Calculated properties

| crystal | space group | case | theory | remark | result |
|---|---|---|---|---|---|
| nickel adatom on zinc (0001) | - | - | RPBE | the same calculation in r2SCAN+rVV10 missed its lab check on metal adatoms; the adatom is partly embedded, or the surface buckles under it | adatom binding energy relative to the free atom (negative = bound) -2.541 eV |
| a-InGaZnO (In:Ga:Zn = 1:4:1) | - | O atom (bonded to 2 Ga and 1 Zn; to 3 Ga and 1 Zn without the defect; 2.68 Å from the defect) at an O vacancy (charge 0; the missing O was bonded to 1 In, 1 Ga and 1 Zn; nearest metals In at 2.3 Å, Zn at 2.3 Å, Ga at 2.6 Å, Ga at 2.6 Å and Zn at 3.2 Å) | LAK on r2SCAN geometries | such values missed their lab check; a learned potential made the glass; it may ionize in a larger cell; includes a lasting rearrangement of the glass | ¹⁷O C_Q 4.89 MHz |
| InGaZnO4 (R3m) with W on 6.25% of the Ga sites (7.7×10²⁰ cm⁻³) | - | crystal with Ga and Zn in separate layers, periodic array of neutral dopants, at the undoped r2SCAN lattice, site symmetry 3m, no spin-orbit coupling | TASK on r2SCAN geometries | the same calculation in HSE06 missed its lab check; another form is close in energy, and other methods may prefer it | electron optical mass parallel to c for the rigid-band host at equal carrier concentration 0.414 m₀; free-carrier optical mass for light polarized perpendicular to c (rigid-band host, equal electron concentration) 0.396 m₀ |
| α-cristobalite SiO2(101) with 4.9 single silanols per nm² | - | reaction O-Si(OEt)3* + N2H4 → O-Si(OEt)2(NHNH2)* + EtOH (co-reactant's ligand exchange; following O-H* + Si(OEt)4 → O-Si(OEt)3* + EtOH; the grafted Si is bonded to one O of the surface), 1.63 nm² cell | HSE06-D3(BJ)//r2SCAN+rVV10 with a CCSD(T) cluster correction | not checked against measurements | E_ads before reaction (negative = bound) -0.86 eV; ΔE_rxn (separated reactants → separated products) 0.56 eV; ΔE_rxn from separated reactants to products still adsorbed on the surface -0.01 eV; desorption energy of the gas-phase product 0.57 eV |
| Y-substituted wurtzite ZnO (cation-site fraction 4.17%) with compensating cation vacancies (cation-site fraction 2.08%) | - | stress-free, one quasi-random Zn45Y2O48 cell | HSE06 on r2SCAN+rVV10 geometries | this method missed its lab check | calculated bandgap energy (counting any defect levels) 2.6 eV |
| zinc-blende SiGe | F-43m | B on Ge's site next to interstitial F, an ordered alloy, charge -1, spin 1/2, about Cs symmetry, nucleus: Ge with 4 Si at 2.40 to 2.41 Å, 3.25 Å from the atom with the most spin | DD-PBE0 on HSE06 geometries | this charge is never the stable one; probably depends on the cell's size; the isotropic part lacks core polarization | isotropic ⁷³Ge hyperfine constant -21.2 MHz; ⁷³Ge anisotropic hf coupling A_aniso (A∥ = A_iso + 2A_aniso) 0.33 MHz |
| amorphous indium zinc oxide with an atomic In:Zn ratio of 1:5 | - | Zn atom (bonded to 4 O; 2.72 Å from the defect) at interstitial H (charge -1; as H on metal; nearest metals Zn at 1.7 Å, Zn at 1.8 Å, Zn at 2.2 Å, Zn at 2.7 Å and Zn at 2.7 Å) | DFT-r2SCAN | such values missed their lab check; a learned potential made the glass; usually not the lowest form at this charge | zinc-67 quadrupolar coupling C_Q 44.4 MHz; ηQ 0.22 |
| 4H-SiC:Mn (P63mc, 1.56% of Si sites, [Mn] = 7.6×10²⁰ cm⁻³) | - | periodic array of neutral dopants, site beside 4 C (quasi-cubic), at the undoped r2SCAN lattice, site symmetry 3m, no spin-orbit coupling | TASK on r2SCAN geometries | not checked against measurements; another form is close in energy, and other methods may prefer it | calculated mean energy of the lowest majority-spin Mn d level in the gap above the valence band edge 1.19 eV; calculated bottom of the lowest majority-spin Mn d level in the gap (above the valence band edge) 1.00 eV; calculated lowest majority-spin Mn d defect level in the band gap, top relative to the VBM 1.34 eV; lowest majority-spin Mn-d gap level occupancy 52 %; share on Mn of the lowest majority-spin Mn d level in the gap 43 % |
| AlN | - | lithium–vacancy defect pair (Li(Al)–V(N)), charge +2, spin 1/2, about Cs symmetry, nucleus: Al with 4 N at 1.89 to 1.90 Å, 2.87 Å from the atom with the most spin | DD-PBE0 on HSE06 geometries | - | ²⁷Al quadrupolar coupling constant 1.27 MHz; spin density integrated over the atom's Voronoi cell -0.003 electrons |
| regular Al-O bond near the interface of amorphous Al2O3 on SnO(001) | - | 1.5 Å into the amorphous Al2O3 from interface 1, total charge 0, reaction: Al-O + H2 → Al-H + H-O | r2SCAN+rVV10 + transition-state theory with a kT/h prefactor | one path at one site in one model; not checked against measurements | log10 of the forward rate constant (s⁻¹) from the ZPE-corrected barrier at 125 °C 7.6; log10 of the forward rate constant (s⁻¹) from the ZPE-corrected barrier at 400 °C 10.0; decadic logarithm of the ZPVE-corrected rate constant of the reverse reaction in s⁻¹ at 125 °C 7.7; decadic logarithm of the ZPVE-corrected rate constant of the reverse reaction in s⁻¹ at 400 °C 10.1 |
| near-interface V_O–H defect in an a-SiO2/ML MoS2 stack | - | 1.8 Å into the amorphous SiO2 from interface 1 | HSE06+D3(BJ) | one site in one model; one charge is only metastable; the passivant doesn't stay bonded at the defect; includes a wider rearrangement of the stack; an unsure charge correction; this method missed its lab check | Fermi level at the +3/+1 charge-state crossover, relative to the monolayer MoS2 VBM -0.56 eV |
| carbon-doped oxide (SiCOH) with one CH3 per Si (amorphous Si22C22O33H66 model) | - | reaction Si-O + CH3OH → Si-OCH3 + H-O of one molecule with one Si-O bond, at the bond with the lowest transition state found | PBE0-D3(BJ) on r2SCAN+rVV10 geometries | barely checked against measurements; the glass is a bond-switching model; probably about 0.2 eV too low, to judge by coupled cluster on molecules | E_act with respect to the molecule's most favorable state next to the bond 1.58 eV |